First-principles data

Task: estimate the scalar-relativistic PBE0 result for an isolated pair of neutral Rb and Hg atoms (lowest electronic state found, relative to the separate atoms) (remark: not checked against measurements).
Answer: interaction energy (0.8 Å apart) 669.1 eV, interaction energy (0.9 Å apart) 412.8 eV, interaction energy (1 Å apart) 259.6 eV, interaction energy (1.1 Å apart) 167.4 eV, interaction energy (1.2 Å apart) 110.5 eV and interaction energy (1.3 Å apart) 74.34 eV

Task: estimate the scalar-relativistic r2SCAN result for a pair of neutral Ca and Mn atoms in vacuum (lowest electronic state found, relative to the separate atoms) (remark: not checked against measurements).
Answer: interaction energy (1.1 Å apart) 41.03 eV, interaction energy (1.2 Å apart) 25.94 eV, interaction energy (1.3 Å apart) 16.35 eV, interaction energy (1.4 Å apart) 10.44 eV, interaction energy (1.5 Å apart) 6.606 eV and interaction energy (1.6 Å apart) 4.207 eV

Q: What does scalar-relativistic CCSD(T) give for a pair of neutral Al and Cs atoms in vacuum (lowest electronic state found, relative to the separate atoms) (remark: not checked against measurements)?
A: The interaction energy (1.3 Å apart) is 51.61 eV, the interaction energy (1.4 Å apart) is 37.08 eV, the interaction energy (1.5 Å apart) is 26.53 eV, the interaction energy (1.6 Å apart) is 18.97 eV, the interaction energy (1.8 Å apart) is 9.758 eV and the interaction energy (2 Å apart) is 5.066 eV.

Task: estimate the scalar-relativistic r2SCAN result for a pair of neutral Na and Si atoms in vacuum (lowest electronic state found, relative to the separate atoms) (remark: not checked against measurements).
Answer: interaction energy (0.1 Å apart) 11449.4 eV, interaction energy (0.125 Å apart) 8041.1 eV, interaction energy (0.15 Å apart) 5941.8 eV, interaction energy (0.2 Å apart) 3533.3 eV, interaction energy (0.25 Å apart) 2233.6 eV and interaction energy (0.3 Å apart) 1479.0 eV

Q: What does scalar-relativistic LDA give for a pair of neutral Lu and Tl atoms in vacuum (lowest electronic state found, relative to the separate atoms) (remark: not checked against measurements)?
A: The interaction energy (1 Å apart) is 315.3 eV and the interaction energy (1.1 Å apart) is 199.9 eV.

Q: What does scalar-relativistic CCSD(T) give for a pair of neutral Ne and Hg atoms in vacuum (lowest electronic state found, relative to the separate atoms) (remark: not checked against measurements)?
A: The interaction energy (2 Å apart) is 1.993 eV, the interaction energy (2.2 Å apart) is 0.996 eV, the interaction energy (2.4 Å apart) is 0.499 eV, the interaction energy (2.6 Å apart) is 0.246 eV, the interaction energy (2.8 Å apart) is 0.116 eV and the interaction energy (3 Å apart) is 0.050 eV.

Q: What does scalar-relativistic PBE0 give for the Cs + Cs system (two neutral atoms in free space) (lowest electronic state found, relative to the separate atoms) (remark: not checked against measurements)?
A: The interaction energy (1.4 Å apart) is 97.65 eV, the interaction energy (1.5 Å apart) is 72.42 eV, the interaction energy (1.6 Å apart) is 54.18 eV, the interaction energy (1.8 Å apart) is 29.49 eV, the interaction energy (2 Å apart) is 16.16 eV and the interaction energy (2.2 Å apart) is 8.943 eV.

Q: What does scalar-relativistic MP2 give for the Zn + Zn system (two neutral atoms in free space) (lowest electronic state found, relative to the separate atoms) (remark: not checked against measurements; less sure, as one determinant describes the pair poorly)?
A: The interaction energy (0.9 Å apart) is 168.0 eV.

Q: What does scalar-relativistic MP2 give for a pair of neutral C and Rh atoms in vacuum (lowest electronic state found, relative to the separate atoms) (remark: not checked against measurements)?
A: The interaction energy (0.15 Å apart) is 8895.3 eV, the interaction energy (0.2 Å apart) is 5251.0 eV, the interaction energy (0.25 Å apart) is 3321.2 eV, the interaction energy (0.3 Å apart) is 2174.6 eV, the interaction energy (0.35 Å apart) is 1474.4 eV and the interaction energy (0.4 Å apart) is 1035.1 eV.

Task: estimate the scalar-relativistic MP2 result for a pair of neutral Cl and Ru atoms in vacuum (lowest electronic state found, relative to the separate atoms) (remark: not checked against measurements).
Answer: interaction energy (1.4 Å apart) 13.65 eV, interaction energy (1.5 Å apart) 7.255 eV, interaction energy (1.6 Å apart) 2.928 eV, interaction energy (1.8 Å apart) -1.644 eV and interaction energy (2 Å apart) -3.266 eV

Task: estimate the scalar-relativistic CCSD(T) result for a pair of neutral Al and Pb atoms in vacuum (lowest electronic state found, relative to the separate atoms) (remark: not checked against measurements).
Answer: interaction energy (0.6 Å apart) 895.7 eV, interaction energy (0.7 Å apart) 542.6 eV, interaction energy (0.8 Å apart) 341.7 eV and interaction energy (0.9 Å apart) 215.3 eV

Task: estimate the scalar-relativistic MP2 result for a pair of neutral B and Zn atoms in vacuum (lowest electronic state found, relative to the separate atoms) (remark: not checked against measurements).
Answer: interaction energy (1.4 Å apart) 4.336 eV, interaction energy (1.5 Å apart) 2.693 eV, interaction energy (1.6 Å apart) 1.707 eV, interaction energy (1.8 Å apart) 0.625 eV and interaction energy (2 Å apart) 0.170 eV

Q: What does scalar-relativistic LDA give for a pair of neutral Fe and W atoms in vacuum (lowest electronic state found, relative to the separate atoms) (remark: not checked against measurements; lacks spin-orbit coupling, which matters here)?
A: The interaction energy (1.6 Å apart) is -2.250 eV, the interaction energy (1.8 Å apart) is -4.516 eV and the interaction energy (2 Å apart) is -4.439 eV.

Task: estimate the scalar-relativistic LDA result for a pair of neutral Ar and Lu atoms in vacuum (lowest electronic state found, relative to the separate atoms) (remark: not checked against measurements).
Answer: interaction energy (2.2 Å apart) 1.240 eV, interaction energy (2.4 Å apart) 0.540 eV, interaction energy (2.6 Å apart) 0.219 eV, interaction energy (2.8 Å apart) 0.066 eV, interaction energy (3 Å apart) -0.009 eV and interaction energy (3.25 Å apart) -0.052 eV

Q: What does scalar-relativistic ωB97M-V give for a pair of neutral Br and In atoms in vacuum (lowest electronic state found, relative to the separate atoms) (remark: not checked against measurements)?
A: The interaction energy (1.3 Å apart) is 53.34 eV, the interaction energy (1.4 Å apart) is 34.75 eV, the interaction energy (1.5 Å apart) is 22.15 eV, the interaction energy (1.6 Å apart) is 13.50 eV, the interaction energy (1.8 Å apart) is 3.442 eV and the interaction energy (2 Å apart) is -1.223 eV.

Q: What does scalar-relativistic LDA give for a pair of neutral O and Sn atoms in vacuum (lowest electronic state found, relative to the separate atoms) (remark: not checked against measurements)?
A: The interaction energy (0.2 Å apart) is 7479.8 eV, the interaction energy (0.25 Å apart) is 4615.9 eV, the interaction energy (0.3 Å apart) is 3022.1 eV, the interaction energy (0.35 Å apart) is 2090.6 eV, the interaction energy (0.4 Å apart) is 1506.2 eV and the interaction energy (0.45 Å apart) is 1103.2 eV.